Crystal, Symmetry, Functional, "E_mix (ref. CaInCl3 and CaInI3, both Cmcm) [meV per atom]"
Ca2In2I3Cl3, Cm, vdW-DF-cx, 6.773